Within LC-ωPBE, the point defect Se_S (site 2 of 8) in ZrTi2SnS8 [P3m1, no. 156] (1 of 24 replaced) is found to have a calculated widest band gap in the vicinity of the Fermi level of 5.522 eV and a calculated HOMO-LUMO gap of 5.522 eV.
Within DFT-PBEsol, Na4BaAs2 [R-3m, no. 166] is found to have an elastic Debye temperature θD of 252.2 K.